First-principles data

compound & case & theory & remark & result \\
\hline
Pca2₁ ZrO$_{2}$ with La on 6.25% and Nb on 6.25% of the cation sites & (001) thin film, in-plane biaxial strain 0%, one Zr$_{28}$La$_{2}$Nb$_{2}$O$_{64}$ quasirandom supercell, homogeneous ferroelectric switching along the polar/spacer layer-exchange path & HSE06 on r²SCAN+rVV10 geometries & - & computed band gap (at the transition state) 4.84 eV \\
P21/c Hf$_{0.5}$Zr$_{0.5}$O$_{2}$ with 12.5% of the cations replaced by La, charge-balanced by O vacancies at 3.12% site concentration & in-plane lattice fixed to the polar phase's (111) plane at +2% biaxial strain, most stable orientation of this phase, one Hf$_{14}$Zr$_{14}$La$_{4}$O$_{62}$ special quasirandom structure & DFT-LDA & not checked against measurements & computed band gap (counting any defect levels) 3.56 eV \\
Pca2₁ Hf$_{0.5}$Zr$_{0.5}$O$_{2}$ with Al on 6.25% and Ta on 6.25% of the cation sites & (001) thin film, in-plane biaxial strain -2%, one Hf$_{14}$Zr$_{14}$Al$_{2}$Ta$_{2}$O$_{64}$ quasirandom supercell, homogeneous ferroelectric switching along the polar/spacer layer-exchange path & HSE06 on r²SCAN+rVV10 geometries & - & computed band gap (at the transition state) 5.37 eV \\
Ca-Ta co-doped Pbcn Hf$_{0.5}$Zr$_{0.5}$O$_{2}$ (3.12 cat.% Ca, 6.25 cat.% Ta) & fully relaxed, single Zr$_{15}$Hf$_{14}$Ta$_{2}$CaO$_{64}$ SQS & HSE06 on r²SCAN+rVV10 geometries & not checked against measurements & computed band gap (counting any defect levels) 5.85 eV \\
antipolar Pbca phase of ZrO$_{2}$ with 6.25% cation-site Ta and 3.12% anion-site N substitution & fully relaxed, single Zr$_{30}$Ta$_{2}$O$_{62}$N$_{2}$ SQS & r²SCAN+rVV10 & not checked against measurements & computed band gap (counting any defect levels) 3.79 eV \\
polar Pca2₁ ZrO$_{2}$ containing Tm on 6.25% of cation sites together with compensating O-site vacancies on 1.56% of O sites & σ = 0, Zr$_{30}$Tm$_{2}$O$_{63}$ SQS (one configuration), homogeneous P reversal through Pbcm, O anions traversing the metal planes & HSE06 on r²SCAN+rVV10 geometries & 4f levels left out & computed band gap (at the transition state) 4.58 eV \\
superlattice of alternating (001) layers of anatase TiO$_{2}$ and SiO$_{2}$ & layers alternately 2 and 1 cation planes thick, unstressed cell, SG C2/c & DD-PBE0 on r²SCAN+rVV10 geometries & not checked against measurements & computed band gap 3.80 eV \\
wurtzite AlN with Sr on 8.33% of the cation sites and Si on 8.33% of the cation sites & stress-free, one quasi-random Al40Sr4Si4N48 cell & HSE06 on r²SCAN+rVV10 geometries & this method missed its lab check & computed band gap (counting any defect levels) 4.12 eV \\
polar orthorhombic (Pca21) Hf0.25Zr0.75O2 with La on 6.25% of the cation sites and compensating vacancies on 1.56% of the O sites & stress-free, one quasi-random Zr23Hf7La2O63 cell, uniform polarization reversal with the polar and spacer layers swapping roles & HSE06 on r²SCAN+rVV10 geometries & - & computed band gap (at the transition state) 5.19 eV \\
wz-AlN:Li,Hf with 2.08% Li and 4.17% Hf as percentages of all cation sites & fully relaxed, single Al$_{45}$Hf$_{2}$LiN$_{48}$ SQS & HSE06 on r²SCAN+rVV10 geometries & this method missed its lab check & computed band gap (counting any defect levels) 4.61 eV \\
wurtzite AlN with Ti on 8.33% of the cation sites and C on 8.33% of the anion sites & stress-free, one quasi-random Al44Ti4C4N44 cell, uniform polarization reversal through the layered hexagonal structure & HSE06 on r²SCAN+rVV10 geometries & - & computed band gap (at the transition state) 2.77 eV \\
antipolar orthorhombic (Pbca) ZrO2 with Sc on 3.12% of the cation sites and Cl on 1.56% of the anion sites & stress-free, one quasi-random Zr31ScO63Cl cell & DFT-LDA & not checked against measurements & computed band gap (counting any defect levels) 3.78 eV \\